NiFePd2Co6 [Amm2, no. 38] | HSE06 hybrid DFT (remark: doubtful: it includes the strain energy of another functional's geometry) | ΔH_mix relative to Co3PdNi (Cmcm) and Co3PdFe (Cmcm): -0.434 meV atom⁻¹